{"formula": "(0001) surface of β-Si3N4 covered by 6.0 NH2 and 6.0 NH per nm²", "case": "reaction N-Zr(NMe2)3* + NH3 → N-Zr(NH2)(NMe2)2* + HNMe2 (co-reactant's ligand exchange; following N-H* + Zr(NMe2)4 → N-Zr(NMe2)3* + HNMe2; the grafted Zr is bonded to one NH and one NH2 of the surface), periodic surface cell, 1.50 nm²", "xc": "transition-state theory on rev-vdW-DF2//r2SCAN+rVV10", "remark": "r2SCAN+rVV10 missed its lab check on barriers", "log10 k_ads→TS (k in s⁻¹) at 300 °C": 4.8, "log10 k_ads→TS (k in s⁻¹) at 400 °C": 5.9}
{"formula": "α-cristobalite SiO2(101) surface with 4.9 single silanol groups/nm²", "case": "reaction O-SiHCl2* + OH → O-SiCl2* + H2O (hydrogen abstraction by a radical; following O-H* + SiHCl3 → O-SiHCl2* + HCl; the grafted Si is bonded to one O of the surface), slab area 1.63 nm² per cell", "xc": "transition-state theory on RPBE//r2SCAN+rVV10", "remark": "not checked against measurements; a higher saddle may lie on the way; depends by tenths of an eV on whether the radical is hydrogen-bonded; depends on whether the radical takes a hydrogen bond; the saddle covers only a later part of the step", "log10 k_forward in s⁻¹ out of the initial state at 100 °C": -2.1, "log10 k_forward in s⁻¹ out of the initial state at 200 °C": 0.9, "log10 k_forward in s⁻¹ out of the initial state at 300 °C": 2.8, "log10 k_forward in s⁻¹ out of the initial state at 400 °C": 4.1}
{"formula": "clean monoclinic WO3(001)", "case": "reaction HfCl4 → HfCl3* + Cl* (dissociative adsorption), periodic surface cell, 1.08 nm²", "xc": "transition-state theory on ωB97M-V//r2SCAN+rVV10", "remark": "r2SCAN+rVV10 missed its lab check on barriers; the saddle may be that of another motion", "log10 k_ads→TS (k in s⁻¹) at 100 °C": 6.1, "log10 k_ads→TS (k in s⁻¹) at 200 °C": 7.4, "log10 k_ads→TS (k in s⁻¹) at 300 °C": 8.2, "log10 k_ads→TS (k in s⁻¹) at 400 °C": 8.8}
{"formula": "hydroxylated anatase TiO2(001), OH_t density = 4.7 nm⁻² (t = terminal)", "case": "reaction O-H* + O-Ti(OH)3* → (O)2Ti(OH)2* + H2O (condensation; following O-H* + TiCl4 → O-TiCl3* + HCl and then O-TiCl3* + H2O → O-TiCl2(OH)* + HCl and then O-TiCl2(OH)* + H2O → O-TiCl(OH)2* + HCl and then O-TiCl(OH)2* + H2O → O-Ti(OH)3* + HCl; the grafted Ti is bonded to two O of the surface), periodic surface cell, 1.28 nm²", "xc": "transition-state theory on HSE06-D3(BJ)//r2SCAN+rVV10", "remark": "not checked against measurements; the products lie above the transition state", "log10 of the rate constant in s⁻¹ at 100 °C": 6.9, "log10 of the rate constant in s⁻¹ at 200 °C": 8.0, "log10 of the rate constant in s⁻¹ at 300 °C": 8.8, "log10 of the rate constant in s⁻¹ at 400 °C": 9.3}
{"formula": "bare (111) surface of cubic bixbyite Y2O3", "case": "etch step *OH + *OH → *O + H2O(g) (H2O forming from OH and a neighbouring OH; once the site has reacted with 2 HCl), supercell cross-section 1.94 nm²", "xc": "transition-state theory on HSE06-D3(BJ)//r2SCAN+rVV10", "remark": "not checked against measurements; the initial surface may have a lower form; the products lie above the transition state; the saddle may be that of another motion", "log10(k/s⁻¹) for barrier crossing at 25 °C": -24.2, "log10(k/s⁻¹) for barrier crossing at 250 °C": -8.0, "log10(k/s⁻¹) for barrier crossing at 600 °C": 0.6}
{"formula": "otherwise adsorbate-free GaAs(110) slab with an applied in-plane strain of +1.5%", "case": "reaction H* + H* → H2(g) (recombinative desorption) at two bonded surface atoms (Ga-H and As-H), periodic surface cell, 1.39 nm²", "xc": "transition-state theory on ωB97M-V//r2SCAN+rVV10", "remark": "r2SCAN+rVV10 missed its lab check on barriers; a higher saddle may lie on the way", "log10 of the rate constant in s⁻¹ at 400 °C": 1.2, "log10 of the rate constant in s⁻¹ at 550 °C": 3.4, "log10 of the rate constant in s⁻¹ at 700 °C": 4.9}
{"formula": "otherwise clean InAs(110)", "case": "reaction Ga(C2H5)2* → GaC2H5* + H* + C2H4(g) (β-hydride elimination; the group's β H atom goes to a surface In atom that is bonded to its site) at two bonded surface atoms (In-H and As-Ga(C2H5)2), 1.57 nm² cell", "xc": "transition-state theory on rev-vdW-DF2//r2SCAN+rVV10", "remark": "not checked against measurements", "log10 of the rate constant in s⁻¹ at 400 °C": 1.1, "log10 of the rate constant in s⁻¹ at 550 °C": 3.2, "log10 of the rate constant in s⁻¹ at 700 °C": 4.7}
{"formula": "Ta(110) with 4.9 Cl per nm² on its terrace", "case": "etch step *TaOCl2 + *Cl → TaOCl3(g) (the Ta is an adatom, and takes Cl from the terrace), 1.23 nm² cell", "xc": "transition-state theory on rev-vdW-DF2//r2SCAN+rVV10", "remark": "not checked against measurements; a higher saddle may lie on the way; the products lie above the transition state", "log10 of the rate constant for crossing the barrier (in s⁻¹) at 25 °C": 3.9, "log10 of the rate constant for crossing the barrier (in s⁻¹) at 250 °C": 7.8, "log10 of the rate constant for crossing the barrier (in s⁻¹) at 600 °C": 9.9}